{"compound": "Pb3 Y1", "space_group": "No. 221", "system": "r2SCAN lattice parameters and atomic positions", "method": "r²SCAN+SOC", "average Fermi velocity [×10⁵ m/s]": 7.23}